{"formula": "CrAgSeTe", "sg": "R3m, no. 160", "case": "biaxially strained by +1.5% in the (0001) plane", "xc": "DFT-r2SCAN", "magnetic moment [μ_B/atom]": 0.7}
{"formula": "SnSiCrO6", "sg": "R3, no. 146", "case": "at the lattice parameters of SnSiMoO6", "xc": "rev-vdW-DF2", "magnetic moment [μ_B/atom]": 0.2}
{"formula": "L12 MnNi3", "xc": "MS2", "magnetic moment [μ_B/atom]": 1.4, "experimental value": "saturation moment per atom = 1.02 μB (Cu3Au type (L1_2))"}
{"formula": "VNbTiN3", "sg": "Imm2, no. 44", "xc": "TPSS", "magnetic moment [μ_B/atom]": 0.2}
{"formula": "MoFe2Al", "sg": "I4/mmm", "case": "+2.25% biaxial strain in the (001) plane", "xc": "DFT-PBEsol", "magnetic moment [μ_B/atom]": 0.0}
{"formula": "NiPtCo6Fe6", "sg": "P4mm, no. 99", "case": "8 GPa", "xc": "DFT-r2SCAN", "magnetic moment [μ_B/atom]": 2.1}
{"formula": "zinc-blende NiO", "sg": "F-43m", "xc": "DFT-PBE", "magnetic moment [μ_B/atom]": 0.9}
{"formula": "NbCrO4", "sg": "Cmmm, no. 65", "case": "+2.25% [010] uniaxial strain, lateral dimensions fixed", "xc": "DFT-HSE06", "magnetic moment [μ_B/atom]": 0.5}